According to PBEsol, L12 NiFe3 has a volume of 10.5 Å³ per atom.
At the PBE level, a (11-20) slab of hexagonal AuPt in P-6m2, #187 (6.9 Å thin film) shows a work function of 5.06 eV.
According to PBEsol+D3(BJ), the (100) surface of InGa2Sb3 in I-4m2 (8.9 Å film) has an electron affinity of 3.87 eV.
According to r2SCAN+SOC, a (1 0 0) slab of β-Sn-type InSb (5.8 Å thin film) has a work function of 4.47 eV. When InSb (zinc blende, F-43m) is measured, the work function is 4.77 eV.
At the r2SCANh level, monoclinic TiZrHfPb3O9 in Cm, #8 (remark: doubtful: it includes the strain energy of another functional's geometry) shows an energy of mixing from Pb3Zr2TiO9 and Pb3Hf2TiO9 in the Cm structure of 0.466 meV/atom.
At the rev-vdW-DF2 level, a sheet of SnGeS2 in Pmc21 (1 layer) (remark: doubtful) shows an ionization energy of 5.19 eV.
At the GLLB-SC level, a sheet of SnGeSb4Te8 in C2/m (1 layer) shows a computed smallest direct gap of 1.210 eV.
At the LDA level, a (0 1 0) slab of orthorhombic MoTi in Cmmm, #65 (11.5 Å thin film) shows a surface energy of 2.50 J/m².